{"compound": "wurtzite CdS", "space_group": "P63mc", "system": "-2% uniaxial strain along [11-20]", "method": "PET-MAD-S 1.6 (machine-learned potential)", "energy relative to the unstrained cell [meV/atom]": 1.546, "uniaxial stress, positive in tension [GPa]": -0.954}